orthorhombic In2LaPt (Cmcm), neutral point defect V_{In}, In-rich limit by r2SCAN meta-GGA => formation enthalpy 1.60 eV
HfSnO4 (P21212), neutral O vacancy, O-rich by r2SCAN meta-GGA => formation enthalpy 4.49 eV
KBa7Hf4Ta4O24 (P-43m), neutral O vacancy, O-rich by r2SCAN meta-GGA => formation enthalpy 7.09 eV
tetragonal AlIn2N3 (I-4m2), neutral point defect V_{N}, N-rich limit by r²SCAN+rVV10 => formation enthalpy 1.11 eV
tetragonal BaPdS2 (I4_1/amd), neutral point defect V_{S}, S-rich limit by r²SCAN+rVV10 => formation enthalpy 3.02 eV
rhombohedral In2N3Ti4 (R-3m), neutral point defect V_{In}, In-rich limit by DFT-LDA => formation enthalpy 1.21 eV
hexagonal AsCuRa4S3 (P6_3/mmc), neutral point defect V_{S}, S-rich limit by r2SCAN meta-GGA => formation enthalpy 4.93 eV
cubic Ba4O24Sr4TaW3Zn4 (P-43m), neutral point defect V_{O}, O-rich limit by r2SCAN meta-GGA => formation enthalpy -0.18 eV
CdS4Sc2 thiospinel, neutral point defect V_{S}, S-rich limit by r²SCAN+rVV10 => formation enthalpy 3.58 eV
tetragonal AlPt8 (I4/mmm), neutral point defect V_{Pt}, Pt-rich limit by r2SCAN meta-GGA => formation enthalpy 0.66 eV
monoclinic Ca12NaSbSn4Te18 (Cm), neutral point defect V_{Ca}, Ca-rich limit by r2SCAN meta-GGA => formation enthalpy 4.01 eV
Rb2HgCd2Te4 (I222), neutral Cd vacancy, Cd-rich by r²SCAN+rVV10 => formation enthalpy 1.62 eV
monoclinic AlCsO4Sn (P2_1), neutral point defect V_{O}, O-rich limit by r2SCAN meta-GGA => formation enthalpy 3.69 eV
monoclinic As4Au2TbY2 (C2/m), neutral point defect V_{Tb}, Tb-rich limit by r2SCAN meta-GGA => formation enthalpy 6.19 eV
Ba4NiO6 (R-3c), neutral O vacancy, O-rich by r²SCAN+rVV10 => formation enthalpy 2.71 eV
ZnGa17N18 (Cm), neutral N vacancy, N-rich by r2SCAN meta-GGA => formation enthalpy -0.74 eV
monoclinic N3ScTi5 (C2/m), neutral point defect V_{N}, N-rich limit by r2SCAN meta-GGA => formation enthalpy 4.80 eV
trigonal Al3CuPd2 (P-3m1), neutral point defect V_{Cu}, Cu-rich limit by r2SCAN meta-GGA => formation enthalpy 0.22 eV
monoclinic Ag3HgO12Ru4 (C2/m), neutral point defect V_{O}, O-rich limit by r2SCAN meta-GGA => formation enthalpy 2.25 eV
Li17Al17As4Se8S20 (P-42m), neutral Al vacancy, Al-rich by r2SCAN meta-GGA => formation enthalpy 4.78 eV
orthorhombic Li2Mg3O6Zr (Fddd), neutral point defect V_{O}, O-rich limit by HSE06 hybrid DFT => formation enthalpy 6.88 eV
rhombohedral C2Nb2Zr (R-3m), neutral point defect V_{C}, C-rich limit by r2SCAN meta-GGA => formation enthalpy 1.69 eV
tetragonal silver gallium oxide (P-4m2), neutral point defect V_{Ga}, Ga-rich limit by r2SCAN meta-GGA => formation enthalpy 8.14 eV
orthorhombic RhSiTi (Pnma), neutral point defect V_{Ti}, Ti-rich limit by r2SCAN meta-GGA => formation enthalpy 3.34 eV